Task: estimate the PET-OMat-S (machine-learned potential) result for Al2B2PN3 [Imm2] (remark: doubtful: it includes the strain energy of another functional's geometry).
Answer: AlBN2–AlBP2 mixing energy (Imm2 endmembers as reference) 58.14 meV atom⁻¹